First-principles data

compound & symmetry & functional & density of states within about 0.2 eV of the Fermi level [states/eV per atom] & spin polarisation near the Fermi level [%] & shear modulus (Hill average) [GPa] & Young's modulus (Hill average) [GPa] & elastic constant C11 [GPa] & elastic constant C12 [GPa] \\
\hline
L12 Fe3Pd & Pm-3m & revPBE & 1.127 & -77.34 & 15.50 & 45.04 & 160.3 & 159.8 \\